First-principles data

When interstitial silver (Ag_i) in amorphous Al40O60 is calculated with HSE (remark: this method missed its lab check; a learned potential made the glass), the standard deviation over sites of the vertical charge transition level above the VBM, charge +2 to +1 is 0.23 eV, the standard deviation over sites of the vertical charge transition level above the VBM, charge 0 to +1 is 0.28 eV and the standard deviation over sites of the vertical charge transition level above the VBM, charge -1 to 0 is 0.23 eV.
When an aluminum vacancy defect (Vac_Al) in amorphous La20Al20O60 is calculated with HSE (remark: this method missed its lab check; a learned potential made the glass), the standard deviation over sites of the vertical charge transition level above the VBM, charge -2 to -3 is 0.24 eV.